| Formula | Symmetry | Functional | Formation energy [eV/atom] |
|---|---|---|---|
| Sr2SnSe3 | P-3m1 | r²SCAN+rVV10 | -1.70 |